Calculated properties

## MgZn2Ga (Cmcm)
r2SCAN meta-GGA results
electrons per atom (filled shells, Zn 3d): 10
band centre from the Fermi level (filled shells, Zn 3d): -7.74 eV
electrons per atom (filled shells, Ga 4s): 1.6
band centre from the Fermi level (filled shells, Ga 4s): -6.87 eV
electrons per atom (filled shells, Ga 4p): 3.7
band centre from the Fermi level (filled shells, Ga 4p): -3.25 eV

## CsKPtSe2 (Imm2, orthorhombic)
r²SCAN+rVV10 results
mean Bader basin volume (Cs): 34.1 Å³
mean Bader basin volume (K): 23.0 Å³
mean Bader basin volume (Pt): 25.8 Å³
mean Bader basin volume (Se): 32.2 Å³

## Zr3Ti3SiAs2 (P-62m, hexagonal)
r2SCAN meta-GGA results
reflectance (450 nm): 36 %
reflectance (550 nm): 59 %
reflectance (633 nm): 64 %
reflectance (650 nm): 65 %

## RaMnCl5 (Cc, monoclinic)
HSE06 hybrid DFT results
calculated least direct gap: 2.48 eV
calculated band gap with spin-orbit coupling: 2.45 eV

## BaMgGe2 (Pnma, orthorhombic)
r2SCAN meta-GGA results
elastic constant (C11): 81.9 GPa
elastic constant (C12): 36.7 GPa
elastic constant (C13): 24.5 GPa
elastic constant (C22): 62.3 GPa
elastic constant (C23): 22.0 GPa
elastic constant (C33): 102 GPa

## C15H15FN2OS (Cc, monoclinic)
r²SCAN+rVV10 results
electrons per atom (filled shells, N 2p): 3.7
band centre from the valence band top (filled shells, N 2p): -6.62 eV
electrons per atom (filled shells, S 3p): 3.9
band centre from the valence band top (filled shells, S 3p): -4.26 eV
electrons per atom (filled shells, F 2p): 5.2
band centre from the valence band top (filled shells, F 2p): -7.26 eV

## Y3PtSe2 (Fddd, orthorhombic)
r2SCAN meta-GGA results
plasma frequency: 1.84 eV
rms Fermi velocity: 2.62 ×10⁵ m/s
resistivity times mean free path: 39.8 ×10⁻¹⁶ Ω m²
lowest plasma frequency: 1.66 eV
highest plasma frequency: 2.09 eV
resistivity times mean free path along best axis: 32.3 ×10⁻¹⁶ Ω m²

## RbAgMg2Br6 (C2/c)
r²SCAN+rVV10 results
energy above hull: 107 meV/atom
cohesive energy: 3.07 eV/atom
density: 3.60 g/cm³

## CsInSe2 (C2/c, monoclinic)
r²SCAN with spin–orbit coupling results
valence spin splitting: 0.00 meV
valence spin splitting coefficient α: 0.00 eV Å
conduction spin splitting: 0.00 meV
conduction spin splitting coefficient α: 0.00 eV Å

## ThMgSn (I4/mmm, tetragonal)
r2SCAN meta-GGA results
plasma frequency: 3.37 eV
rms Fermi velocity: 5.66 ×10⁵ m/s
resistivity times mean free path: 25.1 ×10⁻¹⁶ Ω m²
lowest plasma frequency: 2.29 eV
highest plasma frequency: 3.79 eV
resistivity times mean free path along best axis: 19.8 ×10⁻¹⁶ Ω m²

## Sc2ZrRu (Immm, orthorhombic)
r2SCAN meta-GGA results
mean Bader basin volume (Sc): 13.5 Å³
mean Bader basin volume (Zr): 22.3 Å³
mean Bader basin volume (Ru): 30.8 Å³

## SrNiF4 (Cmcm, orthorhombic)
r²SCAN+U results
mean Bader charge (Sr): 1.76 e
mean Bader charge (Ni): 1.48 e
mean Bader charge (F): -0.81 e